crystal; system; theory; remark; Mo 3d5/2 core-level binding energy (CLBE, Fermi-level reference, aligned to one measured peak) [eV]; Mo 3d5/2 core-level shift with respect to the substrate line [eV]
bare Mo(110); "surface Mo atom (bonded to 10 Mo, and to C of the adsorbate; level with the adsorbate-free surface's top heavy atom; one of 3 alike) beside the adsorbed product of the step AlMe3 → AlMe2* + Me*, coverage 0.89 per nm²"; PBEsol ΔSCF on r²SCAN+rVV10 geometries; "its lab check passed, but had no case like this; the product may have lower forms"; 227.71; -0.18